Simulation summary

DFT (PBEsol) predicts that K2AgAuSe2 (C2/m) (on the lattice of K2AgAuS2) has a B0 of 28 GPa.
EAM (force field) predicts that cubic AgCu₇ (Fm3̄m, cubic) has a B0 of 113 GPa.
EAM (force field) gives orthorhombic Ni₃Pd₃Pt₂ (Pmmm, orthorhombic) a B0 of 208 GPa.
r2SCAN meta-GGA gives tetragonal FGeH₅Rb₂ (I4mm, tetragonal) (cell parameters taken from Rb₂SiH₅F) a B0 of 21 GPa.
PET-OMat-S (machine-learned potential) gives tetragonal CoIrSc₆ (I4/mmm, tetragonal) a B0 of 69 GPa.
PET-OMat-S (machine-learned potential) predicts that CuFePb (P4/nmm) has a B0 of 72 GPa.
PET-OMat-S (machine-learned potential) predicts that ZrTiVN3 (P3m1) has a B0 of 245 GPa.
PET-OMat-S (machine-learned potential) gives tetragonal Co₃Fe₇Ni₃Pd (P4mm, tetragonal) a B0 of 167 GPa.
r2SCAN meta-GGA predicts that orthorhombic Cd₃GaSr₄ (Pmm2, orthorhombic) has a B0 of 27 GPa.
MACE-MPA-0 (machine-learned potential) predicts that orthorhombic Co₆NiPt (Pmm2, orthorhombic) has a B0 of 208 GPa.
r2SCAN meta-GGA predicts that cubic Ag₂PbSn₃ (Pn3̄m, cubic) has a B0 of 59 GPa.
r2SCAN meta-GGA predicts that tetragonal Co₂MnPd₉ (P4/mmm, tetragonal) has a B0 of 172 GPa.